HSE06, on r²SCAN+rVV10's cells gives Cs₂ErGaBr₆ (#14) (remark: 4f levels left out) a slope of the HSE06 band gap with the logarithm of the volume of 4.47 eV and a HSE06 gap's slope with pressure of -226.9 meV per GPa.